First-principles data

crystal  case  functional  remark  Ni 2p3/2 core-level binding energy relative to E_F (calibrated against one experimental peak) [eV]  Ni 2p3/2 CLS relative to the substrate component [eV]
bare NiAl(110)  surface Ni atom (bonded to 6 Al and 4 Ni, and to Si of the adsorbate; 0.2 Å below the adsorbate-free surface's top heavy atom) beside intact adsorbed Si(OEt)4, coverage 1.08 per nm²  RPBE ΔSCF on r²SCAN+rVV10 geometries  its lab check passed, but had no case like this; partly dissociated, with a bond stretched by over 18%  853.28  0.41